ZrRu(110) deposited on Ag2O3(010) by r2SCAN+rVV10 => minimum interfacial distance 1.93 Å, interfacial dipole energy -1.83 eV